Computed values

Q: What does r²SCAN give for TaO2 in I41/a (+4.5% shear strain between [110] and [001]) (remark: without LO-TO splitting)?
A: The highest Γ-point phonon frequency is 794 cm-1.

Q: What does MACE-MPA-0+D3(BJ) (machine-learned potential) give for triclinic C₃₆H₂₂Br₃N₁₀ in No. 2 (remark: without LO-TO splitting)?
A: The highest Γ-point phonon frequency is 3172 cm-1.

Task: estimate the PET-OMat-S (machine-learned potential) result for WPt4Ir3 in I4/mmm (remark: without LO-TO splitting).
Answer: highest Γ-point phonon frequency 178 cm-1

Q: What does GGA-PBEsol give for monoclinic F₇Na₃Ru in No. 8 (remark: without LO-TO splitting)?
A: The highest Γ-point phonon frequency is 587 cm-1.

Task: estimate the PET-OMat-S (machine-learned potential) result for tetragonal CFeGaLu₂ in No. 123 (remark: without LO-TO splitting).
Answer: highest Γ-point phonon frequency 752 cm-1

Task: estimate the GGA-PBEsol result for HfPdPtAl in F-43m (remark: without LO-TO splitting).
Answer: highest Γ-point phonon frequency 236 cm-1

Q: What does GGA-PBEsol give for orthorhombic potassium monouranate in No. 65 (remark: without LO-TO splitting)?
A: The highest Γ-point phonon frequency is 685 cm-1.

Task: estimate the GGA-PBEsol result for cubic Se₈TiZr₃ in No. 215 (remark: without LO-TO splitting).
Answer: highest Γ-point phonon frequency 256 cm-1

Task: estimate the MACE-MPA-0 (machine-learned potential) result for ScHf3C2O2 in P3m1 (remark: without LO-TO splitting).
Answer: highest Γ-point phonon frequency 467 cm-1

Q: What does PET-OMAD-S (machine-learned potential) give for tetragonal CN₄Y₅ in No. 87 (remark: without LO-TO splitting)?
A: The highest Γ-point phonon frequency is 488 cm-1.

Task: estimate the PET-MAD-S 1.6 (machine-learned potential) result for orthorhombic AlGa₄InP₆ in No. 25 (remark: without LO-TO splitting).
Answer: highest Γ-point phonon frequency 455 cm-1

Q: What does SevenNet-l3i5 (machine-learned potential) give for monoclinic Cr₂Fe₃Ni₄ in No. 12 (remark: without LO-TO splitting)?
A: The highest Γ-point phonon frequency is 272 cm-1.

Task: estimate the PET-OMAD-S+D3(BJ) (machine-learned potential) result for orthorhombic ClScSe in No. 59 (remark: without LO-TO splitting).
Answer: highest Γ-point phonon frequency 325 cm-1

Q: What does MACE-MPA-0+D3(BJ) (machine-learned potential) give for monoclinic CaMg₂N₆Na₂Si₂Sr in No. 5 (remark: without LO-TO splitting)?
A: The highest Γ-point phonon frequency is 846 cm-1.

Q: What does GGA-PBEsol give for TiPo in P63/mmc (remark: without LO-TO splitting)?
A: The highest Γ-point phonon frequency is 215 cm-1.

Q: What does PET-OMat-S (machine-learned potential) give for orthorhombic Co₅FeGa₆ in No. 71 (remark: without LO-TO splitting)?
A: The highest Γ-point phonon frequency is 270 cm-1.

Q: What does PET-OMat-S (machine-learned potential) give for tetragonal Ni₅Si₃U in No. 123 (remark: without LO-TO splitting)?
A: The highest Γ-point phonon frequency is 424 cm-1.

Task: estimate the MACE-MPA-0 (machine-learned potential) result for orthorhombic Bi₂Hf₄InZr₂ in No. 38 (remark: without LO-TO splitting).
Answer: highest Γ-point phonon frequency 196 cm-1

Task: estimate the GGA-PBEsol result for Co2AgCu in P4mm (remark: without LO-TO splitting).
Answer: highest Γ-point phonon frequency 284 cm-1

Q: What does PET-OMat-S (machine-learned potential) give for cubic Bi₂Ca₆O in No. 225 (remark: without LO-TO splitting)?
A: The highest Γ-point phonon frequency is 262 cm-1.

Q: What does LDA give for rhombohedral PbTe₂Zn in No. 160 (+2% (0001) biaxial strain, out-of-plane dimension fixed) (remark: without LO-TO splitting)?
A: The highest Γ-point phonon frequency is 201 cm-1.

Task: estimate the GGA-PBEsol result for monoclinic Ru₂Sc₃Zn₄ in No. 12 (remark: without LO-TO splitting).
Answer: highest Γ-point phonon frequency 278 cm-1

Task: estimate the GGA-PBEsol result for tetragonal BaPPt₂ in No. 141 (remark: without LO-TO splitting).
Answer: highest Γ-point phonon frequency 503 cm-1

Task: estimate the LDA result for trigonal Hf₂Se₁₀TiV₂ in No. 164 (remark: without LO-TO splitting).
Answer: highest Γ-point phonon frequency 314 cm-1

Q: What does MACE-MPA-0 (machine-learned potential) give for cubic Re₃Si in No. 223 (remark: without LO-TO splitting)?
A: The highest Γ-point phonon frequency is 320 cm-1.

Q: What does r²SCAN give for rhombohedral HgSSeZn in No. 160 (+3% equibiaxial strain in (0001)) (remark: without LO-TO splitting)?
A: The highest Γ-point phonon frequency is 263 cm-1.

Q: What does rVV10 give for triclinic Cl₁₂NiTa₂ in No. 2 (remark: without LO-TO splitting)?
A: The highest Γ-point phonon frequency is 393 cm-1.

Task: estimate the WC result for cubic AgCuPbY in No. 216 (remark: without LO-TO splitting).
Answer: highest Γ-point phonon frequency 157 cm-1

Q: What does r²SCAN give for rhombohedral NaO₄U in No. 166 (remark: without LO-TO splitting)?
A: The highest Γ-point phonon frequency is 756 cm-1.

Task: estimate the EAM (force field) result for monoclinic CoFePt₄ in No. 11 (remark: without LO-TO splitting).
Answer: highest Γ-point phonon frequency 233 cm-1

Task: estimate the PET-OMat-S (machine-learned potential) result for Sr2Pt3CuSn4 in P-4m2 (remark: without LO-TO splitting).
Answer: highest Γ-point phonon frequency 174 cm-1

Q: What does PET-MAD-S 1.6 (machine-learned potential) give for rhombohedral C₃Ge₄PbSi₆ in No. 160 (remark: without LO-TO splitting)?
A: The highest Γ-point phonon frequency is 816 cm-1.